Calculated properties

Si7C (Cm, #8) by rVV10 => calculated E_gap 0.00 eV
VPt (Pm-3m, #221) by HSE => calculated E_gap 0.00 eV